Calculated properties

Q: What does r2SCAN give for LaBa₂TeO₆ (I4/m, #87)?
A: The mean Bader atomic volume of barium is 24.3 Å3, the mean Bader atomic volume of lanthanum is 17.7 Å3, the mean Bader atomic volume of tellurium is 11.2 Å3 and the mean Bader atomic volume of oxygen is 14.9 Å3.

Q: What does r²SCAN+rVV10 give for Rb2K2OCl2 (I4/mmm)?
A: The mean Bader atomic volume of rubidium is 30.4 Å3, the mean Bader atomic volume of potassium is 20.6 Å3, the mean Bader atomic volume of oxygen is 18.9 Å3 and the mean Bader atomic volume of chlorine is 41.1 Å3.

Task: estimate the r²SCAN+U result for CuTiP₂O₈ (P1, #1).
Answer: mean Bader atomic volume of copper 10.0 Å3, mean Bader atomic volume of titanium 6.8 Å3, mean Bader atomic volume of phosphorus 2.8 Å3 and mean Bader atomic volume of oxygen 15.0 Å3

Task: estimate the r2SCAN result for CsIrPoO6 (Imma).
Answer: mean Bader atomic volume of cesium 35.5 Å3, mean Bader atomic volume of iridium 10.8 Å3, mean Bader atomic volume of polonium 13.2 Å3 and mean Bader atomic volume of oxygen 14.2 Å3

Task: estimate the r2SCAN result for SnRu₂Sc (Fm3̄m, #225).
Answer: mean Bader atomic volume of scandium 9.6 Å3, mean Bader atomic volume of ruthenium 19.3 Å3 and mean Bader atomic volume of tin 16.8 Å3

Q: What does r2SCAN give for Rh₂Ni₂Fe₃ (C2/m, #12)?
A: The mean Bader atomic volume of iron is 10.9 Å3, the mean Bader atomic volume of nickel is 11.2 Å3 and the mean Bader atomic volume of rhodium is 15.8 Å3.

Task: estimate the r²SCAN+rVV10 result for C₁₄H₂₀CoN₁₈S₂ (P1̄, #2).
Answer: mean Bader atomic volume of cobalt 9.2 Å3, mean Bader atomic volume of carbon 8.6 Å3, mean Bader atomic volume of nitrogen 12.8 Å3, mean Bader atomic volume of hydrogen 6.1 Å3 and mean Bader atomic volume of sulfur 33.2 Å3

Task: estimate the r2SCAN result for Ti4InC2Bi (P-6m2).
Answer: mean Bader atomic volume of titanium 10.2 Å3, mean Bader atomic volume of indium 26.9 Å3, mean Bader atomic volume of carbon 14.3 Å3 and mean Bader atomic volume of bismuth 27.4 Å3

Q: What does r²SCAN+rVV10 give for C₁₄H₉IN₂ (P1̄, #2)?
A: The mean Bader atomic volume of carbon is 10.6 Å3, the mean Bader atomic volume of hydrogen is 6.2 Å3, the mean Bader atomic volume of nitrogen is 19.6 Å3 and the mean Bader atomic volume of iodine is 45.0 Å3.

Q: What does r²SCAN+rVV10 give for WOF₄ (tungsten oxide tetrafluoride) (I4, #79)?
A: The mean Bader atomic volume of tungsten is 8.6 Å3, the mean Bader atomic volume of oxygen is 13.8 Å3 and the mean Bader atomic volume of fluorine is 14.1 Å3.

Task: estimate the r²SCAN+rVV10 result for Re₃TlSe₄Cl₂ (P1̄, #2).
Answer: mean Bader atomic volume of thallium 31.2 Å3, mean Bader atomic volume of rhenium 14.0 Å3, mean Bader atomic volume of selenium 27.5 Å3 and mean Bader atomic volume of chlorine 26.5 Å3

Q: What does r2SCAN give for CuPd₈Ge₂ (Immm, #71)?
A: The mean Bader atomic volume of palladium is 15.8 Å3, the mean Bader atomic volume of copper is 11.3 Å3 and the mean Bader atomic volume of germanium is 12.6 Å3.

Task: estimate the r2SCAN result for NaAgB₂F₈ (R3̄, #148).
Answer: mean Bader atomic volume of sodium 8.5 Å3, mean Bader atomic volume of silver 19.6 Å3, mean Bader atomic volume of boron 1.0 Å3 and mean Bader atomic volume of fluorine 13.3 Å3

Q: What does r²SCAN+rVV10 give for SnY₃Rb₃S₈ (R3̄m, #166)?
A: The mean Bader atomic volume of rubidium is 27.7 Å3, the mean Bader atomic volume of yttrium is 14.5 Å3, the mean Bader atomic volume of tin is 15.1 Å3 and the mean Bader atomic volume of sulfur is 33.0 Å3.

Task: estimate the r2SCAN result for Ag5(PO4)Te (P4/nmm).
Answer: mean Bader atomic volume of silver 19.5 Å3, mean Bader atomic volume of phosphorus 2.8 Å3, mean Bader atomic volume of oxygen 13.1 Å3 and mean Bader atomic volume of tellurium 27.2 Å3

Q: What does r2SCAN give for Hf4PdAl (I422)?
A: The mean Bader atomic volume of hafnium is 19.1 Å3, the mean Bader atomic volume of palladium is 24.4 Å3 and the mean Bader atomic volume of aluminum is 17.9 Å3.

Q: What does r²SCAN+rVV10 give for C₁₆H₃₈N₄O₄ (P1̄, #2)?
A: The mean Bader atomic volume of carbon is 7.5 Å3, the mean Bader atomic volume of hydrogen is 5.6 Å3, the mean Bader atomic volume of oxygen is 16.0 Å3 and the mean Bader atomic volume of nitrogen is 16.7 Å3.

Task: estimate the r2SCAN result for Ir₂Ni₅Fe (Pbam, #55).
Answer: mean Bader atomic volume of iron 9.6 Å3, mean Bader atomic volume of nickel 10.3 Å3 and mean Bader atomic volume of iridium 16.6 Å3

Q: What does r2SCAN give for IrRhTaTi (I4̄m2, #119)?
A: The mean Bader atomic volume of titanium is 9.3 Å3, the mean Bader atomic volume of tantalum is 13.4 Å3, the mean Bader atomic volume of rhodium is 17.6 Å3 and the mean Bader atomic volume of iridium is 21.0 Å3.

Q: What does r²SCAN+U give for CoCu₂YSr₂O₇ (Fmmm, #69)?
A: The mean Bader atomic volume of strontium is 16.3 Å3, the mean Bader atomic volume of yttrium is 11.8 Å3, the mean Bader atomic volume of copper is 9.6 Å3, the mean Bader atomic volume of cobalt is 10.8 Å3 and the mean Bader atomic volume of oxygen is 13.4 Å3.

Task: estimate the r²SCAN+rVV10 result for PbCaSe₂ (P4/mmm, #123).
Answer: mean Bader atomic volume of calcium 14.5 Å3, mean Bader atomic volume of lead 24.6 Å3 and mean Bader atomic volume of selenium 35.6 Å3

Q: What does r²SCAN+rVV10 give for Ho₂Cs₃Br₉ (R3̄c, #167)?
A: The mean Bader atomic volume of cesium is 38.9 Å3, the mean Bader atomic volume of holmium is 15.5 Å3 and the mean Bader atomic volume of bromine is 39.2 Å3.

Q: What does r2SCAN give for Pt₂RuHf (P4/mmm, #123)?
A: The mean Bader atomic volume of hafnium is 11.4 Å3, the mean Bader atomic volume of ruthenium is 15.5 Å3 and the mean Bader atomic volume of platinum is 17.8 Å3.

Task: estimate the r²SCAN+rVV10 result for Sn₂OF₂ (P2₁/m, #11).
Answer: mean Bader atomic volume of tin 22.9 Å3, mean Bader atomic volume of oxygen 13.5 Å3 and mean Bader atomic volume of fluorine 14.0 Å3